Simulation summary

crystal, space group, case, theory, remark, result
Al3Ni2, P-3m1, "Fe_Al, lowest of the nonequivalent sites, elemental-reference or zero-vacancy-energy bounds for the rich limits, equilibrium with other compounds disregarded", RPBE on r2SCAN geometries, not checked against measurements, "solution energy of Fe under Ni-rich conditions, relative to bulk Fe 0.64 eV; solution energy of Fe under Al-rich conditions, relative to bulk Fe 1.64 eV"
(110) surface of ZnF2 with one extra ZnF2 unit, -, "reaction ZnBr* + F* → ZnFBr(g) at the added Zn atom (originally bonded to 5 F), surface area of 1.65 nm² per cell", HSE06-D3(BJ)//r2SCAN+rVV10, not checked against measurements, desorption energy (E_des) of the etch product 1.96 eV
amorphous HfO2 on an amorphous InGaZnO4 substrate, -, O atom (bonded to 1 Zn at 1.91 Å and 2 In at 2.04 to 2.14 Å; 5.2 Å from the defect's centre; 5.3 Å into the amorphous InGaZnO4 from the interface) at a Ga vacancy with added 2 H (charge +2; spin moment 1 μB; 2.3 Å into the amorphous InGaZnO4 from the interface) in a stack, HSE06 ΔSCF, atoms' shifts narrowly missed their lab check; one small model of the interface; the mean of any spin-split line; includes a wider rearrangement of the stack; atoms move off their sites, O 1s chemical shift relative to the same atom in the absence of the defect 0.02 eV
zinc-blende InP, F-43m, "S on P's site next to a vacancy of In, in its lowest form at each charge", DD-r2SCAN, -, "lowest of the three principal elastic dipole components, charge -1, Fermi level pinned to the VBM (positive = lattice dilation) -9.2 eV; middle of the three eigenvalues of the elastic dipole P, charge state q = -1, Fermi level pinned at the VBM, P > 0 for expansion -5.4 eV; highest principal component of the elastic dipole tensor, P_max (charge state -1, Fermi level at the valence band maximum, positive for expansion of the host) -3.8 eV"
"In-Ga-Zn oxide (amorphous, 2:1:3 metal atomic ratio)", -, "O atom (bonded to 2 Ga and 1 Zn; 3.74 Å from the defect) at an O vacancy (charge +2; the missing O was bonded to 2 In and 2 Zn; nearest metals In at 2.4 Å, In at 2.4 Å, Zn at 2.6 Å, Zn at 3.4 Å and Zn at 3.5 Å)", r2SCAN, "not checked against measurements; a learned potential made the glass; without the cell's charged background, about 0.2 eV higher per unit of positive charge; with the core hole its sign may differ", "initial-state oxygen 1s core-electron binding energy minus its mean value in the film without defects -0.10 eV; O 1s binding energy shift in the initial-state approximation, relative to the same atom without the defect 0.16 eV"
"Ga-O bond cleavage by H3PO4 in aqueous solution in Ga(OH)2(H2O)-OSn(OH)3 (a cluster model for In, Ga, Zn or Sn oxides such as IGZO or ITO)", -, "extra explicit waters: 3, etchant: 1 M, path: new group binds to the metal first", ωB97M-V/SMD//B3LYP-D4, "this method missed its lab check; includes the metal's uptake of water; the metal may hold too few waters; forms with a further bridge, which can be much lower, were left out", Gibbs free energy of association of the separated reactants into the reactant complex at 25 °C -85.8 kJ mol⁻¹; ΔG_PC relative to isolated reactants (T = 25 °C) -82.4 kJ mol⁻¹
clean Pt(111) surface, -, "C atom (in C12H9Co2O6; bonded to 3 H and C; one of 3 alike) of reacted dicobalt hexacarbonyl tert-butylacetylene (split into C12H9Co2O6 (on Pt) and H (on Pt)), θ = 0.94 nm⁻²", r2SCAN ΔSCF on r2SCAN+rVV10 geometries, not checked against measurements; other products may be lower, "initial-state part of the C 1s shift (relative to C bonded to 3 H and C in gaseous CCTBA, after adding the adsorbate-free surface's work function) 0.53 eV"
beta-silicon nitride, -, "nearest-neighbor Hf_Si–C_Si pair, charge -1, spin 1/2, about Cs symmetry, nucleus: Si with 4 N at 1.69 to 1.73 Å, 2.68 Å from the atom with the most spin", PBEsol on HSE06 geometries, -, local spin population from Voronoi analysis 0.027 electrons
wurtzite AlN, P63mc, "Zr on Al's site next to interstitial H, charge +1, spin 1/2, about Cs symmetry", DD-PBE0 on HSE06 geometries, this charge is never the stable one, sum of Al atomic spin populations 0.06 electrons; sum of H atomic spin populations 0.50 electrons; sum of N atomic spin populations 0.42 electrons; sum of Zr atomic spin populations 0.02 electrons
amorphous In-Ga-Zn oxide (In:Ga:Zn = 1:1:4), -, "O atom (bonded to 1 Ga and 2 Zn; to 1 Ga and 3 Zn without the defect; 1.75 Å from the defect) at interstitial H (charge +1; as a hydroxyl; nearest metals Zn at 2.3 Å, Ga at 2.4 Å, Zn at 2.5 Å, Ga at 2.6 Å and Zn at 3.1 Å)", HSE06 on r2SCAN geometries, such values missed their lab check; a learned potential made the glass; includes a lasting rearrangement of the glass, nuclear quadrupole coupling constant C_Q of ¹⁷O 3.94 MHz
amorphous In-Ga mixed oxide with a molar In-to-Ga ratio of 1:2, -, "O atom (neighbours Ga at 1.88 Å (which has 5 O), Ga at 2.01 Å (6 O), In at 2.17 Å (6 O), In at 2.34 Å (6 O); 2.69 Å from the defect) at an O vacancy (charge +2; the missing O was bonded to 1 In and 2 Ga; nearest metals Ga at 2.1 Å, In at 2.1 Å, Ga at 2.2 Å, Ga at 2.6 Å and Ga at 3.4 Å)", LAK ΔSCF on r2SCAN geometries, "not checked against measurements; a learned potential made the glass; without the cell's charged background, about 0.2 eV higher per unit of positive charge", XPS chemical shift ΔE_b of the O 1s level relative to its mean in the defect-free film 0.26 eV
monolayer of WSe2, -, "one impact of a neutral 5 eV H atom, incident along the normal, on a line that passes 0.51 Å from Se at the top and 1.48 Å from W 1.7 Å below the top, slab at 0 K", r2SCAN molecular dynamics, "not checked against measurements; the error in the total energy is over a tenth of the energy lost; one trajectory, not a mean", outgoing kinetic energy of the scattered hydrogen projectile 4.82 eV; ratio of outgoing to incoming kinetic energy for scattered hydrogen 96.5 %
alpha-quartz silica, -, "nearest-neighbor Na_i–Hf_Si pair, q = +1", r2SCAN, -, net atomic charge from Bader analysis for one O atom 3.0 Å from the center of the defect -1.64 e; net atomic charge from Bader analysis for one Si atom 3.1 Å from the center of the defect 3.25 e; net atomic charge from Bader analysis for one Si atom 3.3 Å from the center of the defect 3.25 e; net atomic charge from Bader analysis for one O atom 3.3 Å from the center of the defect -1.64 e; net atomic charge from Bader analysis for one O atom 3.6 Å from the center of the defect -1.44 e; net atomic charge from Bader analysis for one O atom 4.0 Å from the center of the defect -1.64 e
rhodium, Fm-3m, "random distribution of Br on the Rh sublattice, 2.9 for every 100 atomic sites of the perfect crystal", PBEsol, -, typical Br–Br nearest-neighbor distance 4.06 Å; typical d_NN(Br→Rh) 2.55 Å; typical Rh–Rh nearest-neighbor distance 2.64 Å
"the aqueous conversion of [Hf(C2H3O2)2(OH)4]²⁻ (distorted pentagonal bipyramidal, singlet, ligand bound by 3 carboxyl O) to [Hf(C2H3O2)2(OH)4]²⁻ (octahedral, singlet, ligand bound by 2 carboxyl O)", -, "ligand, in any protonation state: acetate", ωB97M-V/SMD//B3LYP-D4 with no outer waters, not checked against measurements, ΔG°(25 °C) -3.7 kJ mol⁻¹
Al8SbAs7, F-43m, "Bi on Al's site, an ordered alloy, on the 16e site with 4 As neighbours at a mean 2.48 Å, with the pure elements as reservoirs", rev-vdW-DF2 with HSE06 band edges, not checked against measurements, defect formation enthalpy with the Fermi energy at midgap 2.30 eV; favored charge state for the Fermi level at the gap center 0.00 e